CuVAs2S6 [P1, no. 1] by r2SCAN+rVV10 → largest atomic moment 1.66 μB, magnetisation 0.00 T, lead of parallel spins over the best other order -6 meV per magnetic atom